Calculated properties

Si (elemental silicon) in No. 227, Mo dopant on the Si lattice site at the Shockley partial with 90° between its line and Burgers vector, Burgers vector 1/6⟨112⟩, line along ⟨110⟩, glide plane (111), core structure: glide set, with the single-period reconstruction, one defect per 15.4 Å of line
functional: DFT (r2SCAN)
remark: this method missed its lab check
defect–dislocation interaction energy at E_F = E_g/2 above the VBM, attraction counted as positive, charge -1 at the core and 0 in bulk: 1.07 eV
binding energy to the dislocation in charge state 0 (positive = attractive): 1.06 eV
binding energy to the dislocation in charge state -1 (positive = attractive): 1.50 eV